Calculated properties

Hf2N2S in Immm, (001) surface
functional: r²SCAN+rVV10
remark: may be polar
surface energy γ: 2.71 J/m^2

TlCuHfS3 in Cmcm, (010) surface
functional: r2SCAN
surface energy γ: 0.18 J/m^2

Sb2Sc3Se in Immm, (010) slab
functional: r²SCAN+rVV10
surface energy γ: 0.70 J/m^2

O6PrSbSr2 in P2_1/c, (100) slab
functional: r2SCAN
surface energy γ: 1.14 J/m^2

BeRh in Pm-3m, (210) slab
functional: PBEsol
surface energy γ: 2.76 J/m^2

AsNi6Si in P4/mmm, (111) slab, no spin
functional: r2SCAN
surface energy γ: 1.85 J/m^2

Cu2MgS2Se2Si in Pmn2_1, (010) slab
functional: r²SCAN+rVV10
surface energy γ: 0.40 J/m^2

NiRu3 in P6_3/mmc, (20-21) slab, no spin
functional: r2SCAN
surface energy γ: 2.78 J/m^2

Pb2Rh in I4/mcm, (321) slab
functional: r2SCAN
surface energy γ: 0.62 J/m^2

Na5O4Y in Pbca, (111) slab
functional: r2SCAN
surface energy γ: 0.60 J/m^2

F8SrY2 in C2/m, (021) slab
functional: r2SCAN
surface energy γ: 0.65 J/m^2

Fe8In2Sn in C2/m, (20-1) slab
functional: r2SCAN
surface energy γ: 1.32 J/m^2

paraelectric lithium niobate, (11-26) slab
functional: r2SCAN
remark: perhaps lowered by a distortion
surface energy γ: 1.06 J/m^2

Al3Fe4Si in P4/mmm, (001) slab
functional: r2SCAN
surface energy γ: 2.34 J/m^2

AsFe4Ge3 in Pm, (111) slab
functional: r2SCAN
surface energy γ: 1.26 J/m^2

Ag4Mg5Pd6Si16 in F-43m, (311) slab
functional: r2SCAN
surface energy γ: 0.91 J/m^2

Zr3GaC2 in P63/mmc, (10-10) surface
functional: r2SCAN
surface energy γ: 1.87 J/m^2

magnesium manganese silicate (MgMnSiO4) in Pnma, (100) slab
functional: r²SCAN+U
surface energy γ: 0.92 J/m^2

Bi2O6Sr in P-31m, (10-11) slab
functional: r2SCAN
surface energy γ: 0.78 J/m^2

Pd5Au in Cmmm, (010) surface
functional: r²SCAN+rVV10
surface energy γ: 1.96 J/m^2

Au8Bi3Ca in R3m, (0001) slab
functional: r²SCAN+rVV10
surface energy γ: 0.94 J/m^2

Mg2Te3Zn in Cc, (010) slab
functional: r²SCAN+rVV10
surface energy γ: 0.44 J/m^2

GaK3O3 in C2/m, (021) slab
functional: r2SCAN
surface energy γ: 0.51 J/m^2

BBaBiO4 in Pnma, (001) slab
functional: r2SCAN
surface energy γ: 0.42 J/m^2

AlCuMg2Se4 in I-42m, (110) slab
functional: r2SCAN
surface energy γ: 0.51 J/m^2

CaGa3LaS7 in P2_1, (011) slab
functional: r²SCAN+rVV10
surface energy γ: 0.68 J/m^2

alpha-molybdenum disilicide in I4/mmm, (103) slab
functional: r²SCAN+rVV10
surface energy γ: 2.70 J/m^2

Bi2Se in P-3m1, (10-14) slab
functional: r²SCAN+rVV10
surface energy γ: 0.38 J/m^2

Fe3Mg3O16P4 in P1, (01-1) slab
functional: r2SCAN
surface energy γ: 0.57 J/m^2

NdRu2B2 in Fddd, (110) surface
functional: r2SCAN
surface energy γ: 1.94 J/m^2

MnIr2 in Cm, (101) surface
functional: r2SCAN
surface energy γ: 2.38 J/m^2

BeHgSi2As4 in I-4, (110) surface
functional: r2SCAN
surface energy γ: 0.70 J/m^2